CaO3Pd [P6_322, #182]; SevenNet-0 (machine-learned potential); B_0 92 GPa
AlGaIr2 [P4/mmm, #123]; BEEF-vdW; B_0 216 GPa
AlGa11 [Cm, #8]; PET-OMAD-S (machine-learned potential); B_0 49 GPa
LaPdSiSn2 [I4mm, #107]; PET-MAD-S 1.6 (machine-learned potential); B_0 78 GPa